DFT results

crystal & symmetry & case & theory & remark & result \\
\hline
β-N$_4$Sn$_3$ & - & -2% uniaxial strain along [0001] & DFT (PBEsol) & - & E$_{strained}$ − E$_{unstrained}$ 4.767 meV/atom; uniaxial tensile stress (negative in compression) -4.567 GPa \\
N$_2$RbScZn & P-4m2, #115 & - & r2SCAN meta-GGA & - & computed bandgap energy 1.12 eV \\
ordered Hf$_{0.5}$Zr$_{0.5}$GeO$_4$ & I-4, #82 & -1% uniaxial strain along [110] & DFT (PBE) & doubtful & average electron effective mass 0.81 m0 \\
O$_8$Ti$_3$V & P-4m2, #115 & +1.6% uniaxial strain along [001] & DFT (PBE) & doubtful & mean density of states in a window of roughly ±0.4 eV centred on E$_F$ 0.242 states/eV per atom; spin polarization near the Fermi level 89.07 % \\